First-principles data

formula, symmetry, system, theory, result
(O₂)Pd₂(HF)₂(HF₂)F₈, "P1̄, triclinic", -, r2SCAN+rVV10, net moment 0.1 μB per atom
NaCuScTe₃, "P2₁/m, monoclinic", -, r2SCAN+rVV10, permittivity at 633 nm (ε1) 7.3; permittivity at 633 nm (ε2) 7.9
Na2CdUS4, P2/m, -, r2SCAN, calculated band gap 0.6 eV
lutetium orthoaluminate (LuAlO₃), "Imma, orthorhombic", -, r2SCAN, volume 10 Å³ per atom
CsEuMnO₃, "Cmcm, orthorhombic", -, r2SCAN+U, electron mass (along c) 6.7 m_e; electron mass (along a) 19 m_e
SnCl₄·8H₂O, "C2/c, monoclinic", 119Sn Mössbauer parameters, r2SCAN+rVV10, isomer shift against CaSnO3 or SnO2 (Sn) 0.41 mm/s; quadrupole splitting (Sn) 0.24 mm/s; field gradient Vzz (Sn) -2.79 ×10²¹ V/m²; field gradient's asymmetry (Sn) 0.57
Ti₂CrIr₅, "Pbam, orthorhombic", -, r2SCAN + spin-orbit coupling, magnetic anisotropy constant 0.13 MJ/m³; magnetic anisotropy energy 0.096 meV per magnetic atom; spin magnetisation 0.30 T
La₅O₄(TeO₃)₂Cl₃, "C2/m, monoclinic", -, HSE06, calculated band gap 4.9 eV